rhombohedral BaTiO3 (space group R3m), +1.6% uniaxial strain along [0001] by GW (G0W0 from LDA) -> theoretical lowest direct band-gap energy E<sub>dir</sub> 4.512 eV; vs measured: unstrained BaTiO3 (P4mm): smallest direct gap = 3.05 eV (298 K, optical absorption)